Computed values

La5YSe4 [I4/m]
functional: DFT (PBEsol)
N(E) within ~0.2 eV of EF: 0.988 states/eV per atom